## additional calcium atom in the amorphous Ta$_2$O$_5$ matrix, E$_F$ = E$_g$/2 above the VBM
r2SCAN+rVV10 on r2SCAN geometries results
remark: not checked against measurements; a learned potential made the glass
most stable charge state: 2 e

## clean RuAl(110) surface, Si atom (bonded to N and 3 C) of intact adsorbed SiMe3(NMe2), 1.00 nm⁻² coverage
r2SCAN+rVV10 results
bond distance R(Si–N): 1.82 Å
shortest Si–C bond length: 1.86 Å
max. Si-C bond distance: 1.88 Å
height z (z = 0 at the top heavy atom of the adsorbate-free surface): 3.5 Å

## 4H-SiC, In on the C site, 4H phase, h site of the C sublattice, +2 charge state, spin moment 3 μ$_B$, excluding scattering by free carriers, isotropic average
HSE06 (partly with r2SCAN force constants) + T-matrix and Boltzmann transport results
remark: the same calculation in r2SCAN missed its lab check on dopants that give free carriers; the defect's scattering is probably a little low; leaves out scattering by the defect's spin or reorientation; from a small supercell, whose images affect the defect strongly
lattice contribution to the thermal conductivity at room temperature with 1 × 10¹⁷ defects per cm³: 469 W/m-K
κ$_L$ at room temperature with 1 × 10¹⁸ defects/cm³: 450 W/m-K
phononic thermal conductivity at room temperature with 1 × 10¹⁹ defects per cubic centimetre: 347 W/m-K
lattice thermal conductivity κ$_L$ (300 K, 1e20 defects/cm³): 147 W/m-K

## conversion of adsorbed CH$_2$CHC and adsorbed oxygen into adsorbed CHCHC and adsorbed OH on Co(0001)
RPBE//rev-vdW-DF2 results
E$_{TS}$ − E$_{IS}$, with the reactants adsorbed separately as the initial state: 1.21 eV